DFT results

| Formula | Case | Functional | Remark | Result |
|---|---|---|---|---|
| Al_Si defect in the topmost plane of the Si-terminated (111) surface of CoSi$_2$ | - | r2SCAN+rVV10 on rescaled rev-vdW-DF2 geometries | the same calculation in rev-vdW-DF2 missed its lab check on pure metals; the thin clean slab is slightly more stable with its upper planes slid | E$_{sub}$ (Al replacing Si, solid Al and Si as references) 0.35 eV; segregation energy E$_{seg}$ with respect to the same type of site at a depth of 6.1 Å (negative if this site is favoured) 0.10 eV |
| single tantalum solute atom on a substitutional site 5.4 Å below the (100) surface of copper | - | RPBE on rescaled rev-vdW-DF2 geometries | the same calculation in rev-vdW-DF2 missed its lab check on pure metals | E$_{sub}$ (Ta replacing Cu, solid Ta and Cu as references) 1.07 eV |
| Ti in place of one Al atom in the top plane of the Al/Ir-terminated IrAl(110) surface | - | RPBE on rescaled rev-vdW-DF2 geometries | the same calculation in rev-vdW-DF2 missed its lab check on pure metals | E$_{sub}$ (Ti replacing Al, solid Ti and Al as references) 0.02 eV; segregation energy E$_{seg}$ with respect to the same type of site at a depth of 4.4 Å (negative if this site is favoured) 0.01 eV |
| O in place of one Al atom 4.0 Å below the Al-terminated Al3Ti(110) surface | O relaxes off the site | rev-vdW-DF2 | this method missed its lab check on pure metals | formation energy of substitutional O on the Al site relative to H$_2$O(g) − H$_2$(g) and Al(s) 0.69 eV |
| single germanium solute atom on a substitutional site 1.8 Å below the (100) surface of rhodium | - | r2SCAN+rVV10 on rescaled rev-vdW-DF2 geometries | the same calculation in rev-vdW-DF2 missed its lab check on pure metals | E$_{sub}$ (Ge replacing Rh, solid Ge and Rh as references) -0.90 eV; segregation energy E$_{seg}$ with respect to the same type of site at a depth of 3.7 Å (negative if this site is favoured) -0.22 eV |
| single substitutional Mn impurity in the surface plane of Ru(0001) | - | r2SCAN+rVV10 on rescaled rev-vdW-DF2 geometries | the same calculation in rev-vdW-DF2 missed its lab check on pure metals | substitutional defect formation energy E$_f$ (μ_Mn from the isolated atom, μ_Ru from the elemental solid) -4.00 eV; segregation energy E$_{seg}$ with respect to the same type of site at a depth of 4.2 Å (negative if this site is favoured) -0.61 eV |
| single substitutional Mn impurity in the surface plane of Ta(110) | - | rev-vdW-DF2 | this method missed its lab check on pure metals; a lower magnetic state may have been missed | substitutional defect formation energy E$_f$ (μ_Mn from the isolated atom, μ_Ta from the elemental solid) -3.86 eV |
| one oxygen atom incorporated on the rhodium sublattice of RhAl at 0.2 Å below the Al/Rh-terminated (110) face | O relaxes off the site | rev-vdW-DF2 | this method missed its lab check on pure metals; metastable, as the impurity lies lower away from the site | formation energy of substitutional O on the Rh site relative to H$_2$O(g) − H$_2$(g) and Rh(s) 1.53 eV |
| F in place of one Si atom 4.2 Å below the Ru/Si-terminated CsCl-type RuSi(110) surface | - | RPBE on rescaled rev-vdW-DF2 geometries | the same calculation in rev-vdW-DF2 missed its lab check on pure metals | substitutional formation energy E$_f$ (μ_F from gaseous HF minus 1/2 H$_2$, μ_Si from bulk solid Si) 4.05 eV |
| single hafnium solute atom on a substitutional site 3.9 Å below the (100) surface of palladium | - | r2SCAN+rVV10 on rescaled rev-vdW-DF2 geometries | the same calculation in rev-vdW-DF2 missed its lab check on pure metals | E$_{sub}$ (Hf replacing Pd, solid Hf and Pd as references) -4.31 eV |
| B in place of one Si atom in the top plane of the Si-terminated tetragonal WSi2(112) surface | B relaxes off the site | RPBE on rescaled rev-vdW-DF2 geometries | the same calculation in rev-vdW-DF2 missed its lab check on pure metals | E$_{subst}$ for B replacing Si, with μ(B) = E(BH$_3$, gas) − (3/2)E(H$_2$, gas) and μ(Si) = E(solid Si) per atom -0.20 eV; segregation energy E$_{seg}$ with respect to the same type of site at a depth of 4.4 Å (negative if this site is favoured) -1.04 eV |
| zinc incorporated at one Si lattice site 1.9 Å beneath the PtSi(011) surface (Si-terminated) | axes b < a < c | rev-vdW-DF2 | this method missed its lab check on pure metals | E$_{sub}$ (Zn replacing Si, solid Zn and Si as references) 0.35 eV; segregation energy E$_{seg}$ with respect to the same type of site at a depth of 5.1 Å (negative if this site is favoured) 0.44 eV |
| Cu_Si in RhSi(011) (MnP type, Si termination, depth 4.2 Å) | axes b < a < c | rev-vdW-DF2 | this method missed its lab check on pure metals | E$_{sub}$ (Cu replacing Si, solid Cu and Si as references) 2.44 eV |
| single molybdenum solute atom on a substitutional site 2.2 Å below the (110) surface of tungsten | - | rev-vdW-DF2 | this method missed its lab check on pure metals | E$_{sub}$ (Mo replacing W, solid Mo and W as references) -0.04 eV; segregation energy E$_{seg}$ with respect to the same type of site at a depth of 4.4 Å (negative if this site is favoured) -0.01 eV |
| N in place of one Ti atom 0.8 Å below the Si/Ti-terminated TiSi(210) surface | axes b < c < a, N relaxes off the site | BEEF-vdW on rescaled rev-vdW-DF2 geometries | the same calculation in rev-vdW-DF2 missed its lab check on pure metals | E$_{subst}$ for N replacing Ti, with μ(N) = E(NH$_3$, gas) − (3/2)E(H$_2$, gas) and μ(Ti) = E(solid Ti) per atom 3.36 eV; segregation energy E$_{seg}$ with respect to the same type of site at a depth of 5.1 Å (negative if this site is favoured) -0.72 eV |
| germanium incorporated at one Al lattice site 5.7 Å beneath the NiAl(100) surface (Al-terminated) | - | BEEF-vdW on rescaled rev-vdW-DF2 geometries | the same calculation in rev-vdW-DF2 missed its lab check on pure metals; the clean slab may be magnetic | E$_{sub}$ (Ge replacing Al, solid Ge and Al as references) 1.16 eV |
| I in place of one Si atom 0.3 Å below the Si-terminated C49-TiSi2(021) surface | axes a < c < b, I relaxes off the site | r2SCAN+rVV10 on rescaled rev-vdW-DF2 geometries | the same calculation in rev-vdW-DF2 missed its lab check on pure metals; the real surface would probably be partly covered by its own adatoms | substitutional formation energy E$_f$ (μ_I from gaseous HI minus 1/2 H$_2$, μ_Si from bulk solid Si) -1.24 eV; segregation energy E$_{seg}$ with respect to the same type of site at a depth of 5.1 Å (negative if this site is favoured) -4.61 eV |
| oxygen incorporated at one Al lattice site 4.0 Å beneath the Al$_3$Ta(110) surface (Al-terminated) | O relaxes off the site | r2SCAN+rVV10 on rescaled rev-vdW-DF2 geometries | the same calculation in rev-vdW-DF2 missed its lab check on pure metals | formation energy of substitutional O on the Al site relative to H$_2$O(g) − H$_2$(g) and Al(s) 2.30 eV |
| single substitutional O impurity in the surface plane of Pt(111) | O relaxes off the site | BEEF-vdW on rescaled rev-vdW-DF2 geometries | the same calculation in rev-vdW-DF2 missed its lab check on pure metals; metastable, as the impurity lies lower away from the site | formation energy of substitutional O on the Pt site relative to H$_2$O(g) − H$_2$(g) and Pt(s) 2.07 eV; segregation energy E$_{seg}$ with respect to the same type of site at a depth of 4.6 Å (negative if this site is favoured) -1.38 eV |
| Ru in place of one N atom in the top plane of the N-terminated ε-TaN(10-11) surface | - | rev-vdW-DF2 | this method missed its lab check on pure metals | substitution energy (Ru taken from solid Ru, N returned to gaseous NH3 minus 3/2 H2) 2.37 eV; segregation energy E$_{seg}$ with respect to the same type of site at a depth of 4.8 Å (negative if this site is favoured) -4.58 eV |
| Ga in place of one Ru atom 1.3 Å below the Al-terminated RuAl(100) surface | - | rev-vdW-DF2 | this method missed its lab check on pure metals | E$_{subst}$ for Ga replacing Ru, with μ(Ga) = E(GaH$_3$, gas) − (3/2)E(H$_2$, gas) and μ(Ru) = E(solid Ru) per atom -0.18 eV; segregation energy E$_{seg}$ with respect to the same type of site at a depth of 4.3 Å (negative if this site is favoured) 0.88 eV |
| Al_Si defect in the topmost plane of the Si-terminated (10$\bar{1}$2) surface of NbSi$_2$ | - | BEEF-vdW on rescaled rev-vdW-DF2 geometries | the same calculation in rev-vdW-DF2 missed its lab check on pure metals | E$_{sub}$ (Al replacing Si, solid Al and Si as references) 0.62 eV; segregation energy E$_{seg}$ with respect to the same type of site at a depth of 4.1 Å (negative if this site is favoured) 0.28 eV |
| B in place of one Si atom 2.5 Å below the Ni/Si-terminated NiSi(111) surface | axes b < a < c | rev-vdW-DF2 | this method missed its lab check on pure metals | E$_{subst}$ for B replacing Si, with μ(B) = E(BH$_3$, gas) − (3/2)E(H$_2$, gas) and μ(Si) = E(solid Si) per atom 0.21 eV; segregation energy E$_{seg}$ with respect to the same type of site at a depth of 4.9 Å (negative if this site is favoured) -0.05 eV |
| Al in place of one Sc atom 4.9 Å below the Al/Sc-terminated Al3Sc(111) surface | - | BEEF-vdW on rescaled rev-vdW-DF2 geometries | the same calculation in rev-vdW-DF2 missed its lab check on pure metals | E$_{sub}$ (Al replacing Sc, solid Al and Sc as references) 2.59 eV |
| W-site Sn in amorphous W$_2$C | mean over sites | PBEsol on r2SCAN geometries | not checked against measurements; a learned potential made the glass | substitution energy relative to bulk Sn and bulk W 1.97 eV |
| Ru in place of one Ir atom 3.5 Å below the Si-terminated IrSi(011) surface | axes b < a < c | RPBE on rescaled rev-vdW-DF2 geometries | the same calculation in rev-vdW-DF2 missed its lab check on pure metals | E$_{sub}$ (Ru replacing Ir, solid Ru and Ir as references) 0.37 eV |
| amorphous Ti$_{42}$C$_{17}$N$_{41}$ with one Ti atom replaced by V | mean over sites | r2SCAN meta-GGA | not checked against measurements; a learned potential made the glass | substitution energy relative to bulk V and bulk Ti 1.11 eV |
| H substituting for one Al atom at a depth of 2.3 Å in Al-terminated θ-CuAl$_2$(001) | H sits at the side of the vacancy, whose formation is included | rev-vdW-DF2 | this method missed its lab check on pure metals | substitution energy (H taken from gaseous ½ H2, Al returned to solid Al) 1.10 eV; segregation energy E$_{seg}$ with respect to the same type of site at a depth of 4.7 Å (negative if this site is favoured) -0.23 eV |
| O in place of one Si atom 0.6 Å below the Si-terminated hexagonal MoSi2(10-11) surface | O relaxes off the site | r2SCAN+rVV10 on rescaled rev-vdW-DF2 geometries | the same calculation in rev-vdW-DF2 missed its lab check on pure metals; metastable, as the impurity lies lower away from the site | formation energy of substitutional O on the Si site relative to H$_2$O(g) − H$_2$(g) and Si(s) 0.53 eV; segregation energy E$_{seg}$ with respect to the same type of site at a depth of 4.5 Å (negative if this site is favoured) -2.57 eV |
| F_Sc defect in the topmost plane of the Sc-terminated (010) surface of ScSi | axes c < a < b, F relaxes off the site | BEEF-vdW on rescaled rev-vdW-DF2 geometries | the same calculation in rev-vdW-DF2 missed its lab check on pure metals; run without spin, though it may be magnetic; metastable, as the impurity lies over 1 eV lower away from the site | substitutional formation energy E$_f$ (μ_F from gaseous HF minus 1/2 H$_2$, μ_Sc from bulk solid Sc) 2.52 eV; segregation energy E$_{seg}$ with respect to the same type of site at a depth of 4.8 Å (negative if this site is favoured) 0.08 eV |
| N in place of one Al atom in the top plane of the Al-terminated γ-TiAl(110) surface | indices of the four-atom cell, N relaxes off the site | rev-vdW-DF2 | this method missed its lab check on pure metals | E$_{subst}$ for N replacing Al, with μ(N) = E(NH$_3$, gas) − (3/2)E(H$_2$, gas) and μ(Al) = E(solid Al) per atom 0.32 eV; segregation energy E$_{seg}$ with respect to the same type of site at a depth of 5.5 Å (negative if this site is favoured) -0.37 eV |
| substitutional I at a lattice site 1.9 Å below the ferromagnetic Co(0001) surface | - | BEEF-vdW on rescaled rev-vdW-DF2 geometries | the same calculation in rev-vdW-DF2 missed its lab check on pure metals | formation energy of substitutional I on the Co site, with μ_I from gas-phase HI − ½ H$_2$ and μ_Co from ferromagnetic bulk Co 3.28 eV; segregation energy E$_{seg}$ with respect to the same type of site at a depth of 4.0 Å (negative if this site is favoured) 0.29 eV |